1. Bi₃InO₆ (R3̄), As_O center (4-fold site), 1/24 substitution: evGW0@r²SCAN computed electronic gap between occupied and empty levels 1.362 eV
2. Ga₃Al₅As₇Sb (Cm), Al_As⁰ center (site 6 of 7), 32-atom host supercell: HISS computed electronic gap between occupied and empty levels 0.000 eV, maximum local spin moment 0.351 Bohr magnetons